DFT (r2SCAN) run on Zr2Ni7 (C2/m), (001) surface, thickness t = 6.0 Å finished: average nearest-neighbor distance ⟨dNN⟩ = 2.457 Å, vertical distance between the film's topmost and bottommost nuclei = 4.023 Å, shortest nearest-neighbor distance = 2.324 Å
PET-OMAD-S (machine-learned potential) run on Hf3S3Se2Te, neutral Hf vacancy defect (next to 5 S and 1 Se) in a sheet, 27-atom simulation cell, with respect to the elemental phases finished: defect formation energy = 6.34 eV
PBEsol+SOC run on La2Hf3O9 (I23), substitutional Sc impurity at the Hf site, 1 of 6 replaced finished: total spin magnetic moment of the cell = 0.933 Bohr magnetons, largest on-site spin moment = 0.211 Bohr magnetons, max. abs. orbital moment on a single atom = 0.006 Bohr magnetons
GFN1-xTB (tight binding) run on SnGe7Si4 (Pm) finished: Voigt–Reuss–Hill shear modulus = 33.94 GPa, aggregate Young's modulus Y (VRH) = 88.14 GPa, Hill-averaged Poisson ratio = 0.298, calculated Vickers hardness (empirical relation) = 5.125 GPa